According to r2SCAN+D3(BJ), a sheet of In<sub>4</sub>Ga<sub>2</sub>Te<sub>3</sub>Se<sub>3</sub> (space group Cm, No. 8) (1 layer thick) has a formation energy of -0.46 eV per atom.